Computed values

hexagonal La2O3 (P-3m1), native O interstitial next to a Hf substitutional on La, charge -1, C3 but nearly C3v symmetry, local vibrational mode: the 4th highest of 4, mainly a stretch of Hf-O by r²SCAN (remark: the structure may be metastable in r2SCAN; may lie within the host's longitudinal optical band) => mode kinetic energy fraction on O at 3.02 Å from the defect's O 0.07
rutile TiO2 (P42/mnm), Ni on Ti's site, charge -2, spin 1, about D2h symmetry, nucleus: O with 3 Ti at 1.94 to 1.97 Å, 4.53 Å from the atom with the most spin, mean of 2 alike by PBEsol on HSE06 geometries => isotropic hyperfine interaction with the oxygen-17 nucleus -0.61 MHz, ¹⁷O anisotropic hfi parameter (A∥ − a)/2 -0.38 MHz, ¹⁷O nuclear quadrupole coupling e²Qq/h 0.99 MHz, Voronoi spin population of the atom 0.004 electrons
InP, H interstitial next to a N substitutional on P, charge 0, C3v symmetry, atom: the defect's N, with 1 H and 3 In as neighbours by r²SCAN => Einstein wavenumber ν̃_E in the stiffest direction with the remaining atoms held fixed 848 1/cm, Einstein wavenumber along the intermediate principal axis (all other atoms fixed) 455 1/cm, lowest principal Einstein frequency of the atom with the rest of the lattice held fixed 454 1/cm
TaN (P-62m), Ir substitutional on N, rich limits set by the pure elements or spontaneous vacancies, ignoring other compounds by r²SCAN (remark: not checked against measurements; may not be converged with the cell's size) => Ir impurity formation energy in the Ta-rich limit, referenced to bulk Ir 5.53 eV, Ir impurity formation energy in the N-rich limit, referenced to bulk Ir 8.23 eV
reaction SiH4* → SiH3* + H* on Si-terminated IrSi(011) (axes b < a < c) precovered with 4.4 PF3 per nm², 1.57 nm² cell by harmonic transition-state theory on r²SCAN+rVV10//rev-vdW-DF2 (remark: the same calculation in rev-vdW-DF2 missed its lab check on clean surfaces' barriers; the saddle is mainly another motion than the bond's breaking) => log₁₀ of the forward rate constant k_f (s⁻¹) at 200 °C 10.2, log₁₀ of the forward rate constant k_f (s⁻¹) at 300 °C 10.4, log₁₀ of the forward rate constant k_f (s⁻¹) at 400 °C 10.5, log10 of the probability of reaction per impinging gas molecule at 300 °C, provided the layer does not block it -1.7
otherwise clean InN(10-10), reaction Al(CH3)2* → AlCH3* + CH3* (decomposition of an adsorbed fragment; the group's CH3 moves to a surface In atom that is three or more bonds from its site, and its Al atom bonds to a surface N atom that is two bonds from its site) at two bonded surface atoms (In-H and N-Al(CH3)2), 1.61 nm² cell by HSE06-D3(BJ)//r²SCAN+rVV10 (remark: not checked against measurements; its electronic state is in doubt; the initial surface has a lower form) => reaction energy to the product at the most stable site found -0.43 eV
amorphous gallium zinc oxide with an atomic Ga:Zn ratio of 5:1, Ga atom (bonded to 5 O; 3.25 Å from the defect) at an O vacancy (charge +2; the missing O was bonded to 3 Ga; nearest metals Ga at 1.6 Å, Ga at 2.2 Å, Ga at 2.6 Å, Ga at 3.3 Å and Ga at 3.4 Å) by r²SCAN (remark: not checked against measurements; a learned potential made the glass; includes a lasting rearrangement of the glass; without the cell's charged background, about 0.2 eV higher per unit of positive charge; with the core hole its sign may differ) => Ga 1s binding energy shift without final-state effects, relative to the Ga average in the defect-free film -0.44 eV, initial-state Ga 1s core-level shift (CLS) from the same atom's binding energy in the pristine structure -0.06 eV
substitutional N on an O site near the amorphous Al2O3/amorphous InGa3Zn2O8 interface, 2.5 Å into the amorphous InGa3Zn2O8 from interface 1, at a site bonded to 2 Ga + 2 Zn by HSE06 (remark: one site in one model; a metastable level; the glass itself may hold the carrier; includes a wider rearrangement of the stack; not converged with the cell's size; an unsure charge correction; this method missed its lab check; includes rebonding) => vertical CTL (+4 → +5) referenced to the VBM of a-InGa3Zn2O8 0.84 eV, energy gained by relaxing the defect in charge state +5 from the geometry of charge state +4 1.97 eV, ΔQ (+5/+4) 10.8 amu^½ Å
diamond cubic Si (Fd-3m), S on Si's site next to interstitial F, net spin 0 μB at charge +1 and 1 μB at charge 0 by r²SCAN (remark: it has rearranged away from the named sites; depends on the cell's size) => ΔQ (+1/0) 0.32 amu^½ Å, largest atom displacement on changing charge state, +1/0 0.02 angstrom
a-InGaZnO (In:Ga:Zn = 10:1:1), O atom (bonded to 4 In; 2.56 Å from the defect) at interstitial H (charge -1; as H on metal; nearest metals Ga at 1.6 Å, In at 2.9 Å, In at 3.1 Å, Zn at 3.2 Å and In at 3.3 Å) by r²SCAN (remark: not checked against measurements; a learned potential made the glass; the structure isn't a minimum in HSE06; usually not the lowest form at this charge; without the cell's charged background, about 0.2 eV higher per unit of positive charge; with the core hole its sign may differ) => O 1s binding energy shift without final-state effects, relative to the O average in the defect-free film 0.48 eV, initial-state O 1s core-level shift (CLS) from the same atom's binding energy in the pristine structure -0.01 eV
GaAlSb2 (P-4m2), B substitutional on Ga, an ordered alloy by DD-RSH-CAM => sole stable charge state 0.00 e
unsupported (112) nanosheet comprising 8 cationic layers of t-Hf0.5Zr0.5O2 (P42/nmc), indexed on a 3.6 × 3.6 × 5.2 Å cell, Hf and Zr in alternate planes, with 1 NH3 taken up on each face per 37 Å² cell by r²SCAN+rVV10 (remark: not checked against measurements; it may have no barrier to the lower form; sensitive to the arrangement of H; only metastable) => separation of cation layers 1 and 2 (layer 1 at the face with the higher vacuum level) 1.648 angstrom, separation of cation layers 2 and 3 (layer 1 at the face with the higher vacuum level) 1.885 angstrom, separation of cation layers 3 and 4 (layer 1 at the face with the higher vacuum level) 1.789 angstrom, separation of cation layers 4 and 5 (layer 1 at the face with the higher vacuum level) 1.844 angstrom, separation of cation layers 5 and 6 (layer 1 at the face with the higher vacuum level) 1.792 angstrom, separation of cation layers 6 and 7 (layer 1 at the face with the higher vacuum level) 1.930 angstrom